Simulation summary

am-InGaZnO4, H atom (neighbours Zn at 1.71 Å (which has 4 O), In at 2.21 Å (5 O); nearest O at 2.57 and 2.63 Å) with the most spin in its sphere at interstitial H (charge 0; as H on metal; nearest metals Zn at 1.7 Å, In at 2.2 Å, Ga at 2.7 Å, Ga at 3.1 Å and Ga at 3.2 Å); HSE06 on r²SCAN geometries (remark: a learned potential made the glass; the structure isn't a minimum in HSE06; this form is never the stable one in HSE06); ¹H isotropic hyperfine parameter a: 816 MHz; ¹H hyperfine coupling tensor principal component (smallest in magnitude): 812 MHz; principal ¹H hyperfine coupling constant of intermediate magnitude: 814 MHz; largest-magnitude principal value of the ¹H hyperfine tensor: 820 MHz